First-principles data

HSE06 on r²SCAN geometries gives an O atom (bonded to 3 Ga; 2.64 Å from the defect) at an O vacancy (charge +2; the missing O was bonded to 3 Ga; nearest metals Ga at 2.0 Å, Ga at 2.2 Å, Ga at 2.3 Å, Ga at 3.2 Å and Ga at 3.9 Å) in In-Ga-O in the amorphous phase (In:Ga at. ratio 1:5) (remark: such values missed their lab check; a learned potential made the glass) an oxygen-17 quadrupolar coupling C_Q of 6.65 MHz. LAK on r²SCAN geometries gives an O atom (bonded to 1 In and 2 Ga at 1.93 to 2.10 Å) in amorphous In-Ga-Zn oxide (In:Ga:Zn = 1:3:2) (defect-free, quenched sample 1) (remark: such values missed their lab check; a learned potential made the glass) an oxygen-17 quadrupolar coupling C_Q of 4.14 MHz. LAK on r²SCAN geometries gives an O atom (bonded to 1 In and 2 Ga at 1.83 to 2.25 Å) in amorphous InGaZnO4 (cooled at 270 K/ps) (defect-free, quenched sample 8) (remark: such values missed their lab check; a learned potential made the glass; the sign means little, as η is near 1) an oxygen-17 quadrupolar coupling C_Q of -3.55 MHz. HSE06 on r²SCAN geometries predicts that an O atom (bonded to 2 In and 1 Ga; to 3 In and 1 Ga without the defect; 3.38 Å from the defect) at interstitial H (charge -1; as a hydroxyl; nearest metals Zn at 2.5 Å, Zn at 2.6 Å, Ga at 2.7 Å, In at 2.8 Å and Ga at 3.0 Å) in amorphous In-Ga-Zn oxide (In:Ga:Zn = 2:1:1) (remark: such values missed their lab check; a learned potential made the glass; the structure isn't a minimum in HSE06; metals trap two of the electrons, and in HSE06 such forms are almost never as stable as charge +1; includes a lasting rearrangement of the glass) has an oxygen-17 quadrupolar coupling C_Q of 4.32 MHz. LAK on r²SCAN geometries gives an O atom (bonded to 3 In at 2.08 to 2.24 Å) in amorphous In-Ga oxide (In:Ga = 3:1) (defect-free, quenched sample 1) (remark: such values missed their lab check; a learned potential made the glass) an oxygen-17 quadrupolar coupling C_Q of -3.70 MHz. HSE06 on r²SCAN geometries gives an O atom (bonded to 4 In; 3.27 Å from the defect) at an O vacancy holding one H (charge +1; as H on metal; the missing O was bonded to 3 In; nearest metals In at 2.1 Å, In at 2.2 Å, In at 2.3 Å, In at 3.5 Å and In at 3.8 Å) in amorphous In-Ga-Zn oxide (In:Ga:Zn = 10:1:1) (remark: such values missed their lab check; a learned potential made the glass) an oxygen-17 quadrupolar coupling C_Q of 3.29 MHz. HSE06 on r²SCAN geometries gives an O atom (bonded to 2 In, 1 Ga and 1 Zn; 3.56 Å from the defect) at an O vacancy (charge 0; the missing O was bonded to 2 In and 1 Zn; nearest metals In at 1.3 Å, In at 2.2 Å, Zn at 2.8 Å, Ga at 3.2 Å and In at 3.5 Å) in amorphous indium gallium zinc oxide with an atomic ratio of In:Ga:Zn = 3:1:1 (remark: such values missed their lab check; a learned potential made the glass; includes a lasting rearrangement of the glass) an oxygen-17 quadrupolar coupling C_Q of -4.24 MHz. LAK on r²SCAN geometries predicts that an O atom (bonded to 1 In, 1 Ga and 1 Zn; to 1 In, 1 Ga and 2 Zn without the defect; 3.04 Å from the defect) at an O vacancy holding two H (charge +2; as one H on metal and a hydroxyl; the missing O was bonded to 1 In, 1 Ga and 1 Zn; nearest metals Ga at 2.1 Å, Zn at 2.5 Å, In at 2.7 Å, Zn at 3.3 Å and Ga at 3.5 Å) in amorphous indium gallium zinc oxide with an atomic ratio of In:Ga:Zn = 1:3:6 (remark: such values missed their lab check; a learned potential made the glass) has an oxygen-17 quadrupolar coupling C_Q of 4.12 MHz. LAK on r²SCAN geometries predicts that an O atom (bonded to 2 Ga and 1 Zn at 1.84 to 2.04 Å) in amorphous indium gallium zinc oxide with an atomic ratio of In:Ga:Zn = 1:1:2 (defect-free, quenched sample 3) (remark: such values missed their lab check; a learned potential made the glass) has an oxygen-17 quadrupolar coupling C_Q of 4.61 MHz. LAK on r²SCAN geometries gives an O atom (bonded to 3 In and 1 Ga at 1.85 to 2.44 Å) in amorphous indium gallium zinc oxide with an atomic ratio of In:Ga:Zn = 2:2:1 (defect-free, quenched sample 7) (remark: such values missed their lab check; a learned potential made the glass) an oxygen-17 quadrupolar coupling C_Q of 2.33 MHz. HSE06 on r²SCAN geometries gives an O atom (bonded to 1 In and 3 Ga; 3.98 Å from the defect) at an O vacancy (charge 0; the missing O was bonded to 2 In and 1 Ga; nearest metals In at 1.5 Å, In at 1.8 Å, Ga at 1.9 Å, Ga at 3.5 Å and In at 3.6 Å) in In-Ga-O in the amorphous phase (In:Ga at. ratio 2:1) (remark: such values missed their lab check; a learned potential made the glass) an oxygen-17 quadrupolar coupling C_Q of 2.48 MHz. LAK on r²SCAN geometries predicts that an O atom (bonded to 1 In and 2 Ga at 1.84 to 2.19 Å) in In-Ga-O in the amorphous phase (In:Ga at. ratio 1:1) (defect-free, quenched sample 3) (remark: such values missed their lab check; a learned potential made the glass) has an oxygen-17 quadrupolar coupling C_Q of 4.65 MHz. LAK on r²SCAN geometries gives an O atom (bonded to 2 In and 2 Zn; 3.35 Å from the defect) at interstitial H (charge -1; as a hydroxyl; nearest metals Zn at 2.3 Å, Zn at 2.4 Å, In at 2.5 Å, In at 2.7 Å and In at 3.3 Å) in amorphous indium gallium zinc oxide with an atomic ratio of In:Ga:Zn = 2:1:2 (remark: such values missed their lab check; a learned potential made the glass; metals trap two of the electrons, and in HSE06 such forms are almost never as stable as charge +1; includes a lasting rearrangement of the glass; the sign means little, as η is near 1) an oxygen-17 quadrupolar coupling C_Q of 2.36 MHz. LAK on r²SCAN geometries gives an O atom (bonded to 4 Ga; 3.31 Å from the defect) at an O vacancy (charge 0; the missing O was bonded to 2 Ga and 2 Zn; nearest metals Ga at 1.5 Å, Ga at 1.7 Å, Zn at 2.5 Å, Zn at 2.6 Å and Ga at 3.3 Å) in Ga-Zn-O in the amorphous phase (Ga:Zn at. ratio 5:1) (remark: such values missed their lab check; a learned potential made the glass) an oxygen-17 quadrupolar coupling C_Q of -2.77 MHz. DFT (r2SCAN) predicts that an O atom (bonded to 1 In and 2 Ga; 2.88 Å from the defect) at an O vacancy holding one H (charge +1; as H on metal; the missing O was bonded to 1 In and 2 Ga; nearest metals Ga at 1.9 Å, In at 2.5 Å, Ga at 2.9 Å, Ga at 2.9 Å and Ga at 3.3 Å) in amorphous indium gallium zinc oxide with an atomic ratio of In:Ga:Zn = 1:4:1 (remark: such values missed their lab check; a learned potential made the glass) has an oxygen-17 quadrupolar coupling C_Q of 5.16 MHz and an EFG asymmetry parameter η of 0.30. HSE06 on r²SCAN geometries predicts that an O atom (bonded to 3 In; 3.07 Å from the defect) at an O vacancy holding two H (charge 0; as two H on metals; the missing O was bonded to 4 In; nearest metals In at 2.0 Å, In at 2.2 Å, In at 2.3 Å, In at 2.6 Å and In at 3.7 Å) in amorphous In2O3 (remark: such values missed their lab check; a learned potential made the glass) has an oxygen-17 quadrupolar coupling C_Q of 5.85 MHz. LAK on r²SCAN geometries gives an O atom (neighbours Ga at 1.86 Å (which has 4 O), In at 2.13 Å (5 O), In at 2.23 Å (5 O), In at 2.31 Å (6 O); 2.62 Å from the defect) at an O vacancy (charge +2; the missing O was bonded to 1 In and 2 Ga; nearest metals Ga at 2.0 Å, In at 2.4 Å, Ga at 2.6 Å, Zn at 2.6 Å and In at 3.2 Å) in amorphous indium gallium zinc oxide with an atomic ratio of In:Ga:Zn = 1:2:1 (remark: such values missed their lab check; a learned potential made the glass; includes a lasting rearrangement of the glass) an oxygen-17 quadrupolar coupling C_Q of 1.88 MHz and an EFG asymmetry parameter η of 0.81. DFT (r2SCAN) gives an O atom (bonded to 3 Ga at 1.85 to 1.90 Å) (the higher in coupling of 2 such) in Ga$_2$O$_3$ with an amorphous structure (defect-free, quenched sample 1) (remark: such values missed their lab check; a learned potential made the glass) an oxygen-17 quadrupolar coupling C_Q of 5.36 MHz and an EFG asymmetry parameter η of 0.48. HSE06 on r²SCAN geometries gives an O atom (bonded to 4 Zn; 3.66 Å from the defect) at interstitial H (charge -1; as a hydroxyl; nearest metals Zn at 2.4 Å, Zn at 2.6 Å, Zn at 2.7 Å, Zn at 2.7 Å and Zn at 2.9 Å) in amorphous In-Zn oxide (In:Zn = 1:1) (remark: such values missed their lab check; a learned potential made the glass; it may ionize in a larger cell; metals trap two of the electrons, and in HSE06 such forms are almost never as stable as charge +1; includes a lasting rearrangement of the glass) an oxygen-17 quadrupolar coupling C_Q of -1.73 MHz. LAK on r²SCAN geometries predicts that an O atom (bonded to 1 In, 1 Ga and 2 Zn; 3.82 Å from the defect) at interstitial H (charge -1; as H on metal; nearest metals In at 1.8 Å, Zn at 1.9 Å, In at 2.7 Å, Zn at 2.8 Å and Zn at 3.6 Å) in amorphous indium gallium zinc oxide with an atomic ratio of In:Ga:Zn = 5:1:3 (remark: such values missed their lab check; a learned potential made the glass; usually not the lowest form at this charge; the sign means little, as η is near 1) has an oxygen-17 quadrupolar coupling C_Q of -2.27 MHz. LAK on r²SCAN geometries gives an O atom (bonded to 2 In and 2 Zn; 2.74 Å from the defect) at an O vacancy (charge +2; the missing O was bonded to 3 In and 2 Zn; nearest metals In at 2.5 Å, In at 2.5 Å, Zn at 2.5 Å, In at 2.6 Å and Zn at 2.7 Å) in amorphous In-Zn oxide (In:Zn = 1:5) (remark: such values missed their lab check; a learned potential made the glass) an oxygen-17 quadrupolar coupling C_Q of 3.70 MHz. HSE06 on r²SCAN geometries predicts that an O atom (bonded to 1 Ga and 3 Zn; 2.60 Å from the defect) at interstitial H (charge -1; as H on metal; nearest metals Zn at 1.7 Å, Zn at 1.8 Å, Zn at 1.9 Å, Ga at 3.1 Å and Ga at 3.5 Å) in amorphous Ga-Zn oxide (Ga:Zn = 2:1) (remark: such values missed their lab check; a learned potential made the glass; usually not the lowest form at this charge; includes a lasting rearrangement of the glass) has an oxygen-17 quadrupolar coupling C_Q of -3.70 MHz. r²SCAN with semicore states predicts that an O atom (bonded to 4 Zn at 1.91 to 2.03 Å) in Ga-Zn-O in the amorphous phase (Ga:Zn at. ratio 1:5) (defect-free, quenched sample 2) (remark: such values missed their lab check; a learned potential made the glass) has an oxygen-17 quadrupolar coupling C_Q of 2.07 MHz. LAK on r²SCAN geometries gives an O atom (bonded to 2 In and 1 Ga; 3.11 Å from the defect) at interstitial H (charge -1; as H on metal; nearest metals In at 1.7 Å, Ga at 2.9 Å, In at 3.0 Å, In at 3.4 Å and In at 3.4 Å) in amorphous indium gallium zinc oxide with an atomic ratio of In:Ga:Zn = 3:1:2 (remark: such values missed their lab check; a learned potential made the glass; usually not the lowest form at this charge) an oxygen-17 quadrupolar coupling C_Q of 4.28 MHz.